We ran r2SCAN on Au4Cu3 [I4/mmm] and found that its density of states within about 0.2 eV of the Fermi level is 0.283 states/eV per atom.
We ran PBEsol+SOC on tetragonal FePtNi₂ [P4/mmm, #123] and found that its net magnetic moment is 1.15 μB per atom.
We ran PBEsol on tetragonal Nb₂Co₃Al [P4/mmm, #123] and found that its density of states within about 0.2 eV of the Fermi level is 0.889 states/eV per atom.
We ran PBEsol on FeRuPt4Ni4 [P4mm] (+0.75% biaxial strain in the (110) plane) and found that its net magnetic moment is 0.62 μB per atom.
When monoclinic MgZnGeO₄ [Cm, #8] is calculated with WC (remark: doubtful), the hole mass (harmonic mean over directions) is 1.808 m_e.
We ran HSE06 on monoclinic La₂ScInO₆ [P2₁/c, #14] (at 3 GPa) and found that its mean electron effective mass is 0.56 electron masses.
We ran r2SCAN on Mg3TiRh4 [P4/mmm] (+2.4% uniaxial strain along [001]) and found that its density of states within about 0.2 eV of the Fermi level is 0.364 states/eV per atom and its uniaxial stress, positive in tension is 3.567 GPa.
When C10H4Br2N4S4 [P21/c] (at 4 GPa) is calculated with HSE06+D3(BJ) (remark: without LO-TO splitting), the highest zone-center phonon frequency is 3298 cm⁻¹.
When orthorhombic Al₂NP [Pmn2₁, #31] is calculated with PBEsol (remark: without LO-TO splitting), the highest zone-center phonon frequency is 621 cm⁻¹.
We ran SCAN+rVV10 on rhombohedral Zr₂Ni₃Cu₃ [R32, #155] and found that its density of states within about 0.2 eV of the Fermi level is 0.419 states/eV per atom.
When tetragonal Ga₂Se₂Te [I4₁md, #109] (+1.5% biaxial strain in the (001) plane, other dimensions held) is calculated with HSE06, the calculated band gap is 2.61 eV.
We ran PBEsol on hexagonal CaCdPH [P6₃mc, #186] and found that its calculated smallest direct gap is 1.459 eV.